First-principles data

| formula | symmetry | method | volume [Å³/atom] |
|---|---|---|---|
| InAlPAs | Cm | PET-OMAD-S+D3(BJ) (machine-learned potential) | 23.4 |
| monoclinic Al5GaN6 | C2/m | PET-OMAD-S (machine-learned potential) | 8.5 |